Calculated properties

According to r²SCAN, trigonal RbV2AsO8 in P-3, no. 147 has an Eg (r2SCAN, no SOC) of 3.03 eV.

At the r²SCAN level, orthorhombic Sc3MgGa in Cmcm, no. 63 shows an electronic density of states at the Fermi level N(EF) of 0.69 per eV per atom.